Computed values

BiSb2As (Pmn21) | r2SCAN+rVV10 | energy of formation: 0.0 eV per atom
TaIr (P4/mmm) | GGA-PBEsol | energy of formation: -0.6 eV per atom
Cs2MgGeTe4 (Fddd) | r2SCAN+rVV10 | energy of formation: -0.9 eV per atom
Ba9Sn5Br16 (P3m1) | r²SCAN | energy of formation: -2.1 eV per atom
ScSiO2N (P63cm) | r²SCAN | energy of formation: -2.7 eV per atom
MgMnMo3O8 (P6_3mc) | HSE | energy of formation: -2.1 eV per atom
Zr3Mo3SiC5 (R3m) | r²SCAN | energy of formation: -0.6 eV per atom
CuNi6O12 (C2/m) | r²SCAN | energy of formation: -0.9 eV per atom
Ti3O5 (Cmc2_1) | r2SCAN+U | energy of formation: -3.2 eV per atom [experimental value: Ti3O5 (C2/m): formation enthalpy = -2459.4 kJ/mol (298 K)]
Ba2Y2Sc2HfRu2As2O8 (I4/mmm) | DFT-LDA | energy of formation: -2.9 eV per atom
Sc2SiS (Cmcm) | r²SCAN | energy of formation: -1.5 eV per atom
Nb2Ge (P-62m) | r²SCAN | energy of formation: -0.4 eV per atom
VMo8Fe (R3m) | r²SCAN | energy of formation: 0.0 eV per atom
GaSi2 (R-3m) | r²SCAN | energy of formation: 0.1 eV per atom
BeIn6As4Se4 (P-42m) | r2SCAN+rVV10 | energy of formation: -0.5 eV per atom
ThZrRu2 (Fm-3m) | GGA-PBEsol | energy of formation: -0.4 eV per atom
BaAl2Si2 (Pnma) | r2SCAN+rVV10 | energy of formation: -0.4 eV per atom
VP2O7 (Fdd2) | r2SCAN+U | energy of formation: -2.4 eV per atom
Th5In3B (P6_3/mcm) | GGA-PBEsol | energy of formation: -0.3 eV per atom
Mg2CdIn6Ge3P12 (I222) | r²SCAN | energy of formation: -0.3 eV per atom
Ag2SeS (R-3m) | r2SCAN+rVV10 | energy of formation: 0.0 eV per atom
ReCu5AgBe3 (P4mm) | r²SCAN | energy of formation: 0.0 eV per atom
Rb2LiTaO4 (Pca2_1) | r2SCANh | energy of formation: -2.5 eV per atom
CdAl4As4S (R3m) | r²SCAN | energy of formation: -0.7 eV per atom